DFT results

1. Ge2SiSn3 (Cm, No. 8), (010) facet, H-capped slab of thickness 4.3 Å: r2SCAN meta-GGA nucleus-to-nucleus film thickness excluding hydrogen atoms 2.651 Å, minimum interatomic distance excluding H atoms 2.386 Å
2. Ag5MgY2 (I4/mmm, No. 139), neutral Ag vacancy (VAg) (next to 8 Ag, 2 Mg and 4 Y), calculated in a cell of 32 atoms: HISS near-Fermi-level density of states (DOS, window half-width ≈ 0.4 eV) 0.424 states/eV per atom